Simulation summary

Ba2MnHfSe5 (Cmc2_1) by r2SCAN+rVV10 -> mean Bader basin volume (Ba) 26.6 Å³, mean Bader basin volume (Mn) 14.7 Å³, mean Bader basin volume (Hf) 13.8 Å³, mean Bader basin volume (Se) 34.0 Å³
ZrMn4Al (F-43m) by r2SCAN meta-GGA -> bulk modulus 51 GPa